Simulation summary

gaseous ZnCl2(NMe3)⁺, doublet, in loosely held pieces, cation of: dichloro(trimethylamine)zinc
functional: ωB97X-D3(BJ)
minimum internuclear distance r_min(Zn–Cl): 2.066 Å
Zn-N internuclear distance: 5.383 Å

gaseous [ZnCl(OAc)]2
functional: PBE0-D3(BJ)
shortest Zn-Cl bond length (center to ligand): 2.282 Å
r_max(Zn–Cl), central atom to ligand: 2.286 Å
Zn-O bond distance, center to ligand: 2.013 Å
IAO partial charge of the central Zn atom: 1.42 e
net Bader charge on the Zn center: 1.26 e
r(M···M) between the two central atoms: 3.059 Å